First-principles data

We ran r2SCAN on an added Rh atom in a-Si2N2O (q = +3, average of the lowest-energy sites of the cells) (remark: this method missed its lab check; a learned potential made the glass; the guest binds to a flaw of the glass in some cells) and found that its distance from Rh to its nearest atom is 2.00 Å.
When an added Rh atom in a-Nb2O5 (q = +3, average of the lowest-energy sites of the cells) is calculated with r2SCAN (remark: this method missed its lab check; a learned potential made the glass), the distance from Rh to its nearest atom is 1.92 Å.
We ran r2SCAN on an added rhodium atom in borosilicate glass with B:Si = 4:15 (q = -1, average of the lowest-energy sites of the cells) (remark: this method missed its lab check; the glass is a bond-switching model) and found that its distance from Rh to its nearest atom is 1.97 Å.
When an added Rh atom in a-As2Se3 (q = 0, average of the lowest-energy sites of the cells) is calculated with r2SCAN (remark: this method missed its lab check; a learned potential made the glass; the guest binds to a flaw of the glass in some cells), the distance from Rh to its nearest atom is 2.36 Å.
We ran PBEsol on Rh on W's site at the 1/2⟨111⟩ 71° mixed dislocation in W (Im-3m) (Burgers vector 1/2⟨111⟩, line along ⟨111⟩, glide plane (110), one defect per 8.2 Å of line) and found that its distance from Rh to its nearest atom (in the bulk) is 2.75 Å and its Löwdin charge of Rh (in the bulk) is 0.24 e.